Calculated properties

- a-InGaZnO4 cooled at a rate of 270 × 10¹² K/s, O atom (bonded to 3 In and 1 Ga; 3.48 Å from the defect) at an O vacancy (charge +2; the missing O was bonded to 2 In and 1 Ga; nearest metals In at 2.6 Å, In at 2.6 Å, Zn at 2.8 Å, In at 2.9 Å and Ga at 3.1 Å): LAK on r2SCAN geometries (remark: such values missed their lab check; a learned potential made the glass) oxygen-17 quadrupolar coupling C_Q -1.16 MHz